Relaxed structures from a DFT study of interstitial H near the interface of nitrided SiO2 on 4H-SiC(11-20)

They can include metastable forms and reference structures, such as a clean host or a free molecule. Learned potentials proposed many of the starting structures, and made any amorphous part.

A periodic cell (C68H5N12O60Si107, net moment 1 μB), relaxed in HSE06:
252
Lattice="10.6618 0 0 0 10.0772 0 0.2082 1.0451 27.3764" pbc="T T T"
Si 2.636 0.171 0.613
C 2.726 2.133 0.577
Si 8.015 0.408 0.742
Si 0.953 2.884 0.653
Si 9.956 5.389 0.692
Si 6.202 7.818 0.727
C 6.305 9.692 0.717
Si 6.265 2.855 0.801
Si 4.594 5.286 0.797
Si 0.942 7.844 0.784
N 7.848 2.154 0.93
N 0.878 4.644 0.867
N 6.214 4.605 0.915
N 4.633 7.036 0.925
N 10.019 7.136 0.914
N 1.01 9.606 0.867
C 0.042 2.129 2.143
C 8.937 4.669 2.132
C 3.622 9.659 2.138
Si 0.079 0.24 2.182
Si 5.378 0.264 2.212
Si 3.583 2.745 2.213
Si 8.913 2.779 2.188
C 3.584 4.642 2.232
Si 1.821 5.274 2.214
Si 7.168 5.285 2.21
C 1.881 7.154 2.229
C 7.212 7.172 2.163
Si 3.652 7.753 2.22
Si 8.986 7.799 2.191
C 8.966 9.702 2.165
C 5.346 2.146 2.259
Si 2.722 0.219 3.716
Si 8.072 0.249 3.739
C 2.693 2.118 3.734
Si 0.919 2.752 3.728
Si 9.825 5.284 3.73
Si 6.304 7.799 3.738
C 0.942 9.687 3.747
C 6.29 9.691 3.735
C 8.065 2.152 3.758
Si 6.274 2.768 3.77
C 0.937 4.645 3.755
C 6.288 4.661 3.767
Si 4.498 5.275 3.769
C 4.524 7.176 3.774
C 9.836 7.185 3.756
Si 0.962 7.795 3.759
Si 0.063 0.241 5.286
Si 5.397 0.24 5.275
C 0.051 2.134 5.278
C 5.382 2.135 5.292
Si 3.601 2.751 5.277
Si 8.941 2.763 5.292
C 3.607 4.641 5.293
C 8.942 4.652 5.275
Si 1.831 5.274 5.287
Si 7.169 5.285 5.293
C 1.847 7.171 5.289
C 7.181 7.178 5.278
Si 3.624 7.798 5.293
Si 8.954 7.801 5.288
C 3.618 9.687 5.266
C 8.949 9.69 5.279
C 2.718 2.133 6.819
C 8.049 2.138 6.827
Si 0.943 2.757 6.815
Si 6.272 2.762 6.822
C 0.945 4.646 6.822
C 6.277 4.651 6.825
Si 4.501 5.278 6.824
Si 9.835 5.281 6.814
C 4.51 7.174 6.827
C 9.842 7.175 6.819
Si 0.955 7.798 6.819
Si 6.285 7.8 6.811
C 0.951 9.686 6.825
C 6.281 9.688 6.811
Si 2.725 10.318 6.812
Si 8.057 10.321 6.816
C 5.382 2.137 8.35
C 1.846 7.173 8.347
C 7.177 7.175 8.34
Si 8.952 7.798 8.349
Si 5.391 10.321 8.344
C 10.715 2.133 8.353
Si 3.607 2.759 8.359
Si 8.94 2.759 8.362
C 3.61 4.648 8.356
C 8.943 4.647 8.351
Si 1.835 5.278 8.353
Si 7.169 5.283 8.354
Si 3.62 7.799 8.359
C 3.614 9.689 8.353
C 8.949 9.687 8.352
Si 10.724 10.318 8.366
C 2.714 2.135 9.903
C 8.045 2.136 9.9
Si 0.936 2.754 9.893
Si 6.269 2.764 9.88
C 0.942 4.643 9.886
C 6.277 4.652 9.887
Si 4.504 5.282 9.886
Si 9.829 5.275 9.889
C 4.517 7.178 9.894
C 9.847 7.17 9.877
Si 0.962 7.795 9.88
Si 6.292 7.801 9.873
C 0.952 9.684 9.913
C 6.284 9.689 9.87
Si 2.727 10.317 9.898
Si 8.06 10.319 9.889
C 5.384 2.148 11.408
C 10.706 2.128 11.425
Si 8.923 2.746 11.448
Si 3.596 2.765 11.443
C 8.928 4.64 11.431
C 3.623 4.657 11.419
Si 1.838 5.268 11.413
Si 7.156 5.286 11.423
C 1.858 7.174 11.398
C 7.186 7.183 11.398
Si 3.638 7.799 11.435
Si 8.972 7.8 11.409
C 3.617 9.696 11.441
C 8.946 9.691 11.427
Si 5.404 10.324 11.4
Si 10.722 10.309 11.464
Si 9.849 5.284 12.937
C 9.898 7.17 12.934
Si 1.004 7.789 12.95
C 6.301 9.693 12.936
C 2.668 2.145 13.021
C 8.022 2.127 13.022
Si 0.893 2.72 12.99
Si 6.253 2.771 12.96
C 0.934 4.624 12.955
C 6.27 4.661 12.998
Si 4.485 5.29 12.977
C 4.562 7.172 12.998
Si 6.328 7.797 12.954
Si 2.711 10.338 12.985
Si 8.078 10.299 12.993
C 0.957 9.678 13.062
N 5.224 2.142 14.232
N 2.023 7.105 14.21
N 7.335 7.138 14.246
N 10.576 2.003 14.3
N 3.493 4.626 14.286
N 9.018 9.578 14.326
Si 3.646 2.876 14.447
Si 1.886 5.373 14.382
Si 7.249 5.383 14.441
Si 8.945 7.816 14.407
Si 5.351 10.458 14.35
Si 8.997 2.768 14.513
C 9.004 4.67 14.523
Si 3.594 7.823 14.456
C 3.655 9.688 14.459
Si 10.603 10.331 14.547
H 3.146 10.044 15.364
O 6.341 10.12 15.57
O 0.923 5.162 15.698
O 9.65 7.113 15.717
H 8.422 2.276 15.782
O 6.467 4.944 15.784
Si 9.987 5.507 15.888
O 4.171 7.327 15.89
O 3.151 2.531 15.977
O 0.442 9.911 16.069
O 4.158 4.684 17.1
Si 5.738 5.055 17.202
Si 6.38 10.017 17.151
Si 3.338 3.327 17.393
O 9.553 5.072 17.384
Si 4.628 7.596 17.411
O 5.12 9.121 17.604
O 7.749 9.33 17.59
O 5.832 6.568 17.742
Si 0.533 9.975 17.703
O 6.403 1.412 17.759
O 0.423 1.443 18.122
O 1.909 3.579 18.071
O 6.408 4.002 18.217
O 1.941 9.41 18.262
O 4.223 2.513 18.486
O 3.424 7.329 18.45
O 10.063 9.168 18.548
Si 5.829 2.573 18.691
Si 0.95 2.67 19.005
Si 9.874 5.024 18.963
Si 8.516 9.294 19.002
O 0.444 6.022 19.313
Si 2.74 8.492 19.334
O 10.31 3.534 19.406
O 7.902 8.034 19.799
O 8.616 5.499 19.873
O 8.25 10.606 19.923
O 3.935 9.296 20.06
O 6.303 2.346 20.2
O 1.796 2.192 20.29
O 1.79 7.884 20.495
Si 0.668 6.762 20.737
Si 8.436 6.859 20.753
Si 7.198 1.224 20.946
O 9.907 7.37 21.221
O 6.13 10.173 21.435
Si 4.553 9.785 21.463
O 3.728 1.04 21.816
Si 2.346 1.849 21.754
O 1.04 5.697 21.903
O 7.467 6.617 22.013
O 8.043 1.991 22.098
O 1.176 0.993 22.486
O 4.316 8.605 22.539
H 8.842 9.416 22.461
O 2.673 3.169 22.637
O 9.675 4.128 22.659
O 6.997 4.231 22.948
Si 8.317 3.288 23.036
Si 0.183 5.157 23.171
Si 6.846 5.81 23.286
O 5.314 6.328 23.55
Si 4.945 7.901 23.843
O 10.198 6.371 23.989
O 6.397 8.542 24.074
Si 1.032 10.859 24.082
Si 2.333 3.399 24.201
O 1.208 4.538 24.243
O 1.909 9.598 24.535
O 10.149 10.744 24.465
O 8.571 2.784 24.559
O 7.705 6 24.655
O 1.672 2.067 24.827
O 7.57 10.523 25.033
O 3.607 3.762 25.105
Si 9.109 6.665 25.123
O 4.005 8.237 25.131
O 8.893 8.262 25.07
Si 8.895 1.344 25.205
Si 7.438 8.937 25.214
Si 2.85 9.181 25.777
Si 4.048 3.999 26.637
O 9.543 6.13 26.588
O 6.91 8.407 26.638
O 3.392 10.494 26.627
O 9.163 1.344 26.79
O 5.597 3.478 26.849
H 0.422 3.621 26.793
O 1.891 8.378 26.803
O 4.119 5.623 26.866
H 5.975 11.082 27.202

A periodic cell (C68H5N12O60Si107, charge -1), relaxed in HSE06:
252
Lattice="10.6618 0 0 0 10.0772 0 0.2082 1.0451 27.3764" pbc="T T T"
Si 2.641 0.158 0.613
C 2.731 2.122 0.585
Si 8.025 0.401 0.734
Si 0.959 2.876 0.654
Si 9.96 5.378 0.696
Si 6.216 7.808 0.734
C 6.312 9.684 0.719
Si 6.271 2.848 0.806
Si 4.599 5.278 0.801
Si 0.949 7.833 0.791
N 7.853 2.146 0.934
N 0.883 4.635 0.877
N 6.218 4.597 0.925
N 4.645 7.028 0.933
N 10.025 7.126 0.924
N 1.014 9.595 0.874
C 0.044 2.122 2.146
C 8.941 4.663 2.14
C 3.626 9.653 2.143
Si 0.082 0.232 2.184
Si 5.382 0.258 2.212
Si 3.586 2.737 2.216
Si 8.916 2.772 2.191
C 3.587 4.636 2.239
Si 1.825 5.268 2.221
Si 7.172 5.279 2.217
C 1.886 7.147 2.24
C 7.217 7.166 2.177
Si 3.658 7.746 2.223
Si 8.991 7.793 2.196
C 8.969 9.695 2.167
C 5.349 2.14 2.264
Si 2.723 0.214 3.719
Si 8.073 0.245 3.74
C 2.694 2.113 3.738
Si 0.92 2.748 3.731
Si 9.826 5.28 3.736
Si 6.305 7.795 3.746
C 6.291 9.687 3.739
C 8.065 2.147 3.761
Si 6.274 2.763 3.774
C 0.938 4.641 3.761
C 6.288 4.657 3.773
Si 4.499 5.271 3.775
C 4.525 7.171 3.781
C 9.839 7.181 3.763
Si 0.965 7.79 3.765
C 0.943 9.683 3.751
Si 0.061 0.238 5.288
Si 5.395 0.238 5.277
C 0.049 2.131 5.28
C 5.38 2.132 5.295
Si 3.599 2.748 5.282
Si 8.939 2.76 5.295
C 3.605 4.639 5.298
C 8.941 4.65 5.279
Si 1.829 5.271 5.293
Si 7.167 5.282 5.3
C 1.846 7.168 5.296
C 7.18 7.176 5.286
Si 3.624 7.795 5.3
Si 8.953 7.799 5.293
C 3.616 9.684 5.271
C 8.947 9.687 5.281
C 2.713 2.133 6.822
C 8.044 2.137 6.828
Si 0.938 2.757 6.818
Si 6.268 2.761 6.826
C 0.941 4.645 6.825
C 6.273 4.65 6.83
Si 4.496 5.277 6.831
Si 9.83 5.281 6.82
C 4.506 7.173 6.834
C 9.838 7.174 6.823
Si 0.952 7.797 6.825
Si 6.281 7.799 6.818
C 0.947 9.686 6.827
C 6.277 9.688 6.814
Si 2.721 10.316 6.817
Si 8.053 10.32 6.818
C 7.171 7.177 8.346
Si 5.384 10.322 8.348
C 5.375 2.139 8.35
C 10.708 2.134 8.351
Si 3.6 2.76 8.365
Si 8.932 2.76 8.365
C 3.603 4.649 8.36
C 8.936 4.649 8.354
Si 1.828 5.28 8.36
Si 7.162 5.284 8.362
C 1.84 7.174 8.351
Si 3.614 7.8 8.368
Si 8.946 7.799 8.354
C 3.607 9.69 8.356
C 8.942 9.688 8.351
Si 10.717 10.319 8.368
C 2.705 2.138 9.904
C 8.035 2.139 9.897
Si 0.926 2.757 9.894
Si 6.259 2.766 9.885
C 0.933 4.646 9.887
C 6.268 4.655 9.892
Si 4.494 5.285 9.895
Si 9.819 5.278 9.895
C 4.508 7.181 9.902
C 9.837 7.173 9.879
Si 0.953 7.798 9.885
Si 6.283 7.804 9.881
C 0.943 9.687 9.91
C 6.274 9.692 9.871
Si 2.718 10.319 9.905
Si 8.05 10.322 9.889
C 10.695 2.133 11.419
C 5.371 2.152 11.406
C 8.915 4.645 11.431
C 3.612 4.662 11.423
Si 1.827 5.273 11.42
Si 7.143 5.291 11.433
C 1.847 7.179 11.399
C 7.173 7.187 11.402
Si 8.959 7.805 11.413
C 3.605 9.7 11.445
C 8.934 9.697 11.42
Si 5.39 10.328 11.404
Si 3.583 2.769 11.451
Si 8.911 2.75 11.45
Si 3.627 7.803 11.452
Si 10.713 10.313 11.463
Si 9.834 5.291 12.943
C 9.885 7.176 12.931
C 6.283 9.697 12.932
C 2.655 2.15 13.022
C 8.005 2.133 13.016
Si 0.88 2.729 12.988
Si 6.238 2.777 12.964
C 0.92 4.631 12.954
C 6.255 4.668 13.004
Si 4.47 5.297 12.989
C 4.544 7.179 13.015
Si 0.991 7.796 12.954
Si 6.309 7.803 12.962
Si 2.701 10.341 12.999
Si 8.057 10.304 12.986
C 0.943 9.685 13.052
N 5.209 2.147 14.226
N 2.006 7.109 14.205
N 7.321 7.144 14.243
N 10.554 2.017 14.278
N 3.474 4.628 14.285
N 8.996 9.582 14.299
Si 1.87 5.381 14.391
Si 8.928 7.825 14.406
Si 5.348 10.462 14.365
Si 8.98 2.779 14.51
Si 3.633 2.879 14.457
C 8.985 4.68 14.522
Si 7.227 5.391 14.46
Si 3.576 7.826 14.501
C 3.647 9.695 14.472
Si 10.575 10.344 14.53
H 3.145 10.046 15.383
O 6.383 10.153 15.55
O 0.899 5.163 15.694
O 9.636 7.122 15.707
H 8.407 2.279 15.776
O 6.446 4.963 15.8
Si 9.967 5.516 15.896
O 4.115 7.321 15.929
O 3.144 2.525 15.976
O 0.379 9.94 16.028
O 4.137 4.676 17.093
Si 6.378 10.023 17.143
Si 5.703 5.089 17.224
Si 3.327 3.319 17.404
O 9.511 5.082 17.375
Si 4.543 7.633 17.483
O 5.09 9.161 17.518
O 7.729 9.319 17.609
O 6.415 1.435 17.726
O 5.786 6.601 17.744
Si 0.589 9.901 17.663
O 1.972 9.186 17.96
O 1.889 3.562 18.054
O 0.537 1.357 18.155
O 6.379 4.022 18.229
O 4.223 2.504 18.487
O 10.075 9.146 18.509
O 3.41 7.406 18.554
Si 5.832 2.572 18.686
Si 0.947 2.643 19.003
Si 9.849 4.971 18.956
Si 8.546 9.277 18.997
O 10.239 3.447 19.312
O 0.442 5.914 19.32
Si 2.701 8.695 19.452
O 7.969 8.014 19.816
O 8.601 5.455 19.877
O 8.285 10.586 19.927
O 4.247 9.099 20.056
H 2.093 9.924 20.104
O 6.328 2.313 20.184
O 1.764 2.349 20.352
O 1.905 7.692 20.535
Si 0.74 6.662 20.732
Si 8.488 6.824 20.758
Si 7.237 1.21 20.947
O 9.968 7.276 21.236
Si 4.649 9.744 21.443
O 6.221 10.179 21.541
O 3.785 1.008 21.693
Si 2.39 1.788 21.71
O 1.071 5.578 21.907
O 7.507 6.601 22.023
O 8.088 1.989 22.09
O 1.229 0.948 22.49
O 4.345 8.666 22.624
O 2.756 3.066 22.667
O 9.67 4.112 22.682
Si 8.321 3.271 23.042
O 6.998 4.212 22.963
Si 0.214 5.099 23.176
Si 6.869 5.799 23.282
O 5.339 6.32 23.562
Si 4.973 7.894 23.867
O 10.264 6.322 24.021
O 6.44 8.497 24.115
Si 1.067 10.815 24.073
Si 2.365 3.325 24.197
O 1.217 4.44 24.25
O 10.176 10.727 24.458
O 8.568 2.758 24.569
O 1.915 9.54 24.554
O 7.741 5.975 24.653
O 1.717 1.998 24.856
O 3.621 3.732 25.119
Si 9.148 6.63 25.116
O 8.941 8.231 25.078
O 7.607 10.488 25.057
Si 8.924 1.324 25.2
O 4.044 8.207 25.18
Si 7.487 8.902 25.233
Si 2.87 9.148 25.787
Si 4.054 3.985 26.64
O 9.551 6.106 26.602
O 3.402 10.469 26.643
O 6.969 8.384 26.67
O 9.186 1.339 26.795
H 0.429 3.614 26.795
O 1.911 8.354 26.828
O 5.604 3.467 26.86
O 4.124 5.609 26.877
H 5.982 11.067 27.202

A periodic cell (C136H9N24O120Si214, charge +1), relaxed in HSE06:
503
Lattice="10.6618 10.0772 0 -10.6618 10.0772 0 0.2082 1.0451 27.3764" pbc="T T T"
Si -8.029 10.245 0.623
Si 2.633 10.246 0.618
C -7.939 12.205 0.586
C 2.722 12.207 0.58
Si 0.952 2.877 0.664
Si -0.693 5.387 0.685
Si -4.456 7.813 0.73
Si 6.197 7.813 0.732
C -4.36 9.686 0.715
C 6.302 9.686 0.719
Si -2.65 10.479 0.744
Si 8.011 10.477 0.748
Si 0.948 12.959 0.657
Si -0.711 15.463 0.696
Si 4.592 5.282 0.802
Si 0.939 7.843 0.789
Si -4.398 12.928 0.803
Si 6.262 12.926 0.802
Si 4.591 15.358 0.798
Si 0.936 17.918 0.792
N -4.449 4.601 0.91
N 0.883 4.639 0.867
N -6.027 7.034 0.916
N 4.627 7.033 0.927
N -0.648 7.132 0.907
N -9.656 9.603 0.871
N 1.006 9.603 0.868
N -2.814 12.224 0.927
N 7.847 12.224 0.925
N -4.451 14.678 0.916
N 0.874 14.719 0.867
N -0.648 17.211 0.917
C 0.039 2.125 2.147
C -1.726 4.665 2.115
C -7.041 9.655 2.14
C 3.619 9.656 2.139
C 0.039 12.203 2.145
C -1.728 14.742 2.134
Si 0.075 0.235 2.188
Si -1.752 2.773 2.187
C 3.583 4.638 2.237
Si -3.497 5.28 2.209
Si 1.822 5.27 2.219
C -3.451 7.167 2.164
C 1.877 7.15 2.23
C 7.208 7.168 2.165
Si -7.01 7.748 2.219
Si 3.649 7.749 2.224
Si -1.678 7.795 2.193
C -1.698 9.697 2.164
C 8.963 9.698 2.169
Si -5.286 10.337 2.215
Si 0.076 10.314 2.186
Si 5.375 10.337 2.216
Si -7.079 12.819 2.222
Si 3.581 12.819 2.216
Si -1.752 12.852 2.19
C 3.582 14.716 2.232
Si 1.818 15.347 2.216
Si -3.497 15.358 2.214
C 1.88 17.227 2.23
Si -1.68 17.872 2.196
C -5.317 12.219 2.26
C 5.344 12.219 2.259
Si 0.917 2.749 3.734
Si -0.838 5.281 3.727
Si -4.361 7.795 3.742
Si 6.3 7.795 3.742
C -4.374 9.687 3.737
C 0.939 9.684 3.749
C 6.287 9.688 3.738
Si -7.943 10.292 3.721
Si -2.593 10.323 3.742
Si 2.719 10.293 3.72
Si 8.069 10.323 3.744
C -7.971 12.191 3.738
C 2.691 12.192 3.736
Si 0.917 12.827 3.732
Si -0.84 15.358 3.734
C 0.934 4.641 3.756
C -4.375 4.658 3.765
Si 4.496 5.272 3.774
C -6.14 7.172 3.773
C -0.828 7.181 3.755
C 4.52 7.172 3.777
Si 0.959 7.792 3.763
C -9.723 9.684 3.751
C -2.599 12.225 3.759
C 8.063 12.226 3.757
Si -4.39 12.841 3.774
Si 6.271 12.841 3.772
C -4.377 14.735 3.77
C 0.934 14.719 3.756
Si 4.496 15.349 3.771
C -0.828 17.258 3.759
Si 0.96 17.868 3.763
Si 0.06 0.237 5.29
C 0.048 2.13 5.281
Si -1.723 2.759 5.294
C -1.722 4.649 5.272
C 3.604 4.638 5.297
Si -3.496 5.281 5.294
Si 1.827 5.271 5.291
C -3.483 7.175 5.28
C 1.844 7.168 5.292
C 7.178 7.175 5.281
Si -7.04 7.794 5.296
Si -1.711 7.798 5.29
Si 3.621 7.795 5.298
C -7.047 9.683 5.27
C -1.716 9.686 5.281
C 3.614 9.684 5.269
C 8.945 9.687 5.282
Si -5.268 10.314 5.278
Si 0.06 10.315 5.289
Si 5.393 10.314 5.279
C -5.282 12.208 5.294
C 0.048 12.208 5.281
C 5.38 12.209 5.293
Si -7.063 12.825 5.283
Si -1.723 12.837 5.295
Si 3.599 12.825 5.28
C -1.723 14.726 5.278
C 3.605 14.715 5.294
Si 1.828 15.348 5.29
Si -3.496 15.359 5.297
C 1.845 17.245 5.292
Si -1.711 17.875 5.292
Si 0.94 2.755 6.819
C -4.387 4.648 6.827
C 0.941 4.643 6.824
Si -0.831 5.278 6.815
Si 4.497 5.275 6.829
C -6.155 7.171 6.83
C -0.823 7.172 6.821
C 4.506 7.171 6.831
Si -4.38 7.797 6.814
Si 0.952 7.795 6.823
Si 6.282 7.797 6.815
C -9.714 9.683 6.829
C -4.384 9.685 6.814
C 0.948 9.684 6.828
C 6.278 9.686 6.815
Si -7.94 10.314 6.816
Si -2.608 10.318 6.819
Si 2.722 10.315 6.816
Si 8.054 10.318 6.82
C -7.947 12.207 6.823
C -2.615 12.212 6.83
C 2.715 12.208 6.822
C 8.047 12.212 6.829
Si -4.392 12.836 6.826
Si 0.94 12.832 6.819
Si 6.27 12.836 6.825
C -4.388 14.725 6.829
C 0.942 14.72 6.825
Si -0.83 15.356 6.818
Si 4.498 15.352 6.827
C -0.823 17.249 6.823
Si 0.952 17.872 6.823
C -3.488 7.173 8.344
C 7.174 7.173 8.345
Si -5.275 10.319 8.348
Si 5.387 10.319 8.347
C 0.051 2.131 8.356
Si -1.725 2.756 8.364
C -1.723 4.645 8.353
C 3.606 4.646 8.361
Si -3.496 5.28 8.357
Si 1.831 5.276 8.357
C 1.842 7.171 8.351
Si -7.045 7.797 8.363
Si -1.713 7.796 8.352
Si 3.616 7.797 8.363
C -7.051 9.686 8.357
C -1.717 9.685 8.356
C 3.611 9.687 8.357
C 8.945 9.685 8.356
Si 0.058 10.315 8.369
C -5.283 12.212 8.354
C 0.051 12.208 8.356
C 5.379 12.212 8.353
Si -7.058 12.834 8.363
Si -1.725 12.833 8.365
Si 3.604 12.834 8.362
C -1.723 14.722 8.355
C 3.607 14.723 8.359
Si -3.496 15.357 8.358
Si 1.831 15.353 8.357
C 1.843 17.248 8.351
Si -1.713 17.873 8.353
Si 0.058 20.392 8.37
Si 0.932 2.751 9.896
C -4.388 4.65 9.891
C 0.938 4.641 9.89
Si -0.837 5.273 9.89
Si 4.5 5.28 9.891
C -6.148 7.176 9.899
C -0.819 7.168 9.881
C 4.513 7.176 9.899
Si -4.373 7.799 9.877
Si 0.958 7.793 9.883
Si 6.289 7.799 9.877
C -9.713 9.682 9.918
C -4.382 9.687 9.876
C 0.949 9.682 9.917
C 6.28 9.687 9.875
Si -7.938 10.314 9.902
Si -2.606 10.318 9.892
Si 2.724 10.315 9.901
Si 8.056 10.317 9.892
C -7.951 12.21 9.908
C -2.62 12.211 9.904
C 2.711 12.21 9.907
C 8.042 12.211 9.903
Si -4.396 12.839 9.884
Si 0.933 12.829 9.896
Si 6.266 12.839 9.883
C -4.388 14.727 9.893
C 0.939 14.718 9.89
Si -0.837 15.35 9.893
Si 4.5 15.357 9.889
C -0.819 17.246 9.882
Si 0.958 17.87 9.884
C 0.041 2.126 11.43
Si -1.743 2.744 11.45
C -1.739 4.638 11.434
C 3.619 4.655 11.426
Si -3.511 5.285 11.426
Si 1.835 5.266 11.417
C -3.48 7.181 11.404
C 1.854 7.173 11.403
C 7.182 7.181 11.404
Si -7.028 7.797 11.44
Si -1.695 7.798 11.411
Si 3.634 7.797 11.439
C -7.048 9.694 11.447
C -1.72 9.69 11.432
C 3.614 9.694 11.445
C 8.942 9.69 11.432
Si -5.262 10.323 11.404
Si 5.4 10.323 11.403
C -5.281 12.224 11.414
C 0.041 12.204 11.43
C 5.381 12.224 11.413
Si -7.069 12.84 11.446
Si 3.592 12.841 11.446
C -1.738 14.716 11.436
C 3.619 14.733 11.424
Si 1.834 15.344 11.417
Si -3.51 15.362 11.427
C 1.854 17.25 11.404
Si -1.694 17.875 11.413
Si 0.057 10.308 11.465
Si -1.742 12.822 11.451
Si 0.057 20.384 11.467
Si -0.817 5.283 12.937
C -0.768 7.169 12.94
C -4.364 9.692 12.944
C 6.297 9.692 12.942
Si -0.816 15.36 12.942
C -0.767 17.247 12.94
Si 0.888 2.718 12.993
C 0.929 4.623 12.961
Si 4.481 5.289 12.982
C -6.104 7.171 13.005
C 4.557 7.171 13.006
Si -4.339 7.797 12.957
Si 1 7.788 12.953
Si 6.324 7.796 12.958
Si -7.954 10.336 12.99
Si -2.588 10.299 12.996
Si 2.707 10.337 12.987
Si 8.074 10.297 12.996
C -7.998 12.22 13.025
C -2.643 12.203 13.028
C 2.665 12.22 13.026
C 8.017 12.202 13.026
Si -4.412 12.847 12.965
Si 0.889 12.797 12.993
Si 6.249 12.846 12.964
C -4.396 14.737 13.005
C 0.93 14.7 12.96
C 6.265 14.737 13.004
Si 4.48 15.366 12.981
Si 1 17.865 12.955
C 0.953 9.676 13.066
C 0.953 19.754 13.069
N 2.015 7.104 14.219
N -5.442 12.218 14.241
N 5.22 12.218 14.239
N 2.019 17.182 14.218
N -0.09 2.004 14.305
N 3.488 4.625 14.295
N -3.332 7.139 14.252
N -1.648 9.578 14.333
N 9.014 9.578 14.332
N -0.089 12.08 14.304
N 3.49 14.702 14.294
N -3.331 17.215 14.253
Si -3.419 5.385 14.443
Si 1.881 5.371 14.387
Si -1.723 7.817 14.408
Si -5.315 10.457 14.356
Si 5.344 10.457 14.353
Si -7.021 12.951 14.448
Si 1.882 15.449 14.387
Si -3.416 15.461 14.444
Si -1.721 17.893 14.412
Si -1.67 2.764 14.513
C -1.665 4.668 14.525
Si -7.073 7.822 14.463
Si 3.587 7.822 14.461
C -7.01 9.687 14.466
C 3.649 9.687 14.463
Si -0.063 10.333 14.543
Si -1.668 12.845 14.516
Si 3.641 12.952 14.45
C -1.661 14.747 14.53
Si -0.064 20.409 14.549
H -7.521 10.044 15.37
H 3.14 10.045 15.367
O -4.328 10.122 15.584
O 6.327 10.116 15.58
O 0.913 5.163 15.71
O -1.024 7.113 15.727
O 0.919 15.238 15.706
O -1.016 17.191 15.724
O -4.188 4.956 15.801
H -2.242 12.351 15.787
H 8.418 12.355 15.786
O -4.196 15.027 15.793
Si -0.685 5.508 15.877
O -6.496 7.331 15.905
O 4.155 7.33 15.904
Si -0.678 15.585 15.895
O -7.519 12.609 15.981
O 3.148 12.61 15.985
O 0.439 9.917 16.075
O 0.435 20.004 16.08
O 4.157 4.688 17.112
O 4.158 14.767 17.108
Si -4.292 10.017 17.161
Si 6.372 10.018 17.158
Si -4.923 15.135 17.207
Si 5.735 15.139 17.209
O -1.129 5.079 17.389
Si -6.046 7.6 17.425
Si 4.624 7.597 17.418
Si -7.32 13.404 17.391
Si 3.337 13.41 17.395
O -1.11 15.155 17.395
O -5.546 9.123 17.627
O 5.112 9.123 17.624
O -2.927 9.315 17.616
O 7.741 9.332 17.597
Si 0.537 10.003 17.698
Si 0.523 20.062 17.709
O -4.84 6.572 17.769
O 5.822 6.569 17.759
O -4.242 11.482 17.786
O 6.401 11.491 17.77
O 0.405 1.455 18.144
O 1.917 3.589 18.087
O 0.42 11.542 18.124
O 1.914 13.671 18.083
O -4.256 14.08 18.225
O 6.407 14.088 18.233
O -8.727 9.432 18.274
O 1.935 9.428 18.277
O 3.416 7.337 18.469
O -6.437 12.583 18.482
O 4.221 12.596 18.493
O 3.418 17.422 18.474
O -0.587 9.194 18.566
O -0.604 19.251 18.554
Si -4.833 12.653 18.697
Si 5.826 12.654 18.696
Si 0.967 2.669 19.015
Si -0.813 5.014 18.952
Si -2.132 9.332 19.001
Si 8.51 9.29 19.006
Si 0.954 12.766 19.014
Si -0.788 15.117 18.973
O 0.341 6.113 19.323
Si -7.935 8.512 19.348
Si 2.752 8.521 19.33
O 0.434 16.127 19.323
O -0.314 3.571 19.439
O -0.343 13.629 19.424
O -2.666 8.036 19.829
O -2.773 18.112 19.804
O -2.055 5.47 19.916
O 8.25 10.598 19.938
O -2.046 15.583 19.89
O -2.416 10.6 19.96
O -6.747 9.329 20.078
O 3.924 9.318 20.078
O -4.37 12.43 20.213
O 6.305 12.425 20.207
O -8.854 12.275 20.305
O 1.798 12.262 20.293
O 1.786 7.896 20.51
O 1.777 17.986 20.511
Si 0.745 6.726 20.733
Si -2.324 6.809 20.752
Si -2.233 16.945 20.766
Si 0.652 16.864 20.75
Si 7.189 11.29 20.946
Si -3.48 11.314 20.966
O -0.769 17.476 21.236
O -0.764 7.335 21.391
O -4.538 10.173 21.45
O 6.127 10.166 21.446
Si -6.121 9.798 21.483
Si 4.549 9.793 21.486
O 3.731 11.128 21.839
Si -8.326 11.927 21.776
Si 2.343 11.931 21.761
O 1.032 5.662 21.898
O -6.934 11.132 21.865
O 1.027 15.792 21.909
O -3.206 16.702 22.022
O -3.205 6.617 22.055
O 8.033 12.044 22.111
O -2.626 12.063 22.119
H -0.746 7.295 22.39
O -6.345 8.595 22.54
O 4.298 8.599 22.541
O -9.5 11.065 22.489
O 1.176 11.059 22.485
O 2.657 13.252 22.642
O 2.616 3.185 22.66
O -0.994 4.093 22.658
O -0.988 14.204 22.666
O -3.669 14.311 22.949
O 6.993 14.297 22.945
Si -2.348 13.372 23.046
Si 8.299 13.329 23.05
Si 0.176 5.095 23.175
Si 0.176 15.243 23.177
Si -3.849 5.78 23.33
Si -3.825 15.89 23.293
O -5.367 6.314 23.571
O 5.3 6.324 23.551
O -0.52 6.409 23.846
Si 4.933 7.897 23.849
Si -5.735 7.899 23.855
O -0.481 16.452 23.992
O -4.27 8.516 24.077
O 6.383 8.544 24.07
Si -9.657 10.848 24.084
Si 1.022 10.866 24.084
Si 2.305 3.393 24.234
Si 2.321 13.485 24.208
O 1.206 14.63 24.249
O 1.183 4.559 24.284
O -0.532 10.74 24.44
O 10.117 10.727 24.443
O -8.761 9.604 24.538
O 1.888 9.597 24.539
O -2.097 12.867 24.569
O 8.563 12.855 24.573
O -2.946 5.967 24.666
O -2.972 16.079 24.664
O -9.047 12.148 24.836
O 1.65 12.152 24.827
O -1.779 8.259 24.992
O -3.099 10.522 25.006
O 7.547 10.523 25.033
Si -1.554 6.671 25.104
O -6.667 8.243 25.136
O 3.986 8.234 25.127
O -7.079 13.831 25.121
O 3.602 13.833 25.107
Si -1.566 16.747 25.13
O -1.786 18.344 25.063
Si -3.232 8.942 25.21
Si 7.42 8.934 25.216
Si -1.776 11.423 25.2
Si 8.879 11.403 25.213
Si -7.825 9.187 25.787
Si 2.839 9.183 25.782
O -1.04 6.143 26.529
O -3.711 8.404 26.642
O 6.895 8.402 26.637
O -7.279 10.5 26.626
O 3.382 10.495 26.624
Si 4.043 14.071 26.642
O -1.128 16.212 26.591
Si -6.618 14.072 26.653
H 0.421 3.617 26.801
O 1.88 8.374 26.802
O -1.51 11.399 26.783
O 9.16 11.403 26.792
O -5.07 13.55 26.849
O 5.594 13.552 26.846
H 0.419 13.695 26.795
O 1.881 18.455 26.805
O 4.114 5.619 26.869
O 4.118 15.697 26.863
H -4.693 11.079 27.204
H 5.971 11.078 27.205
